{"compound": "Al2C3Ti5", "space_group": "R-3m", "system": "(10-10) in-plane biaxial strain of +1%", "method": "DFT (LDA)", "average DOS within approximately ±0.2 eV of the Fermi level [states/eV per atom]": 0.336}
{"compound": "CsKNO8Br", "space_group": "I-4m2", "method": "revPBE", "remark": "doubtful: the average over energy may be far from the value at the Fermi level itself, and can even change the other way", "average DOS within approximately ±0.4 eV of the Fermi level [states/eV per atom]": 0.636}
{"compound": "Hf2Ge2PI", "space_group": "P4mm", "method": "DFT-PBE", "ΔHf [eV per atom]": -0.53}
{"compound": "ScTaGa2", "space_group": "Pmmm", "method": "MACE-MPA-0 (machine-learned potential)", "ΔHf [eV per atom]": -0.35}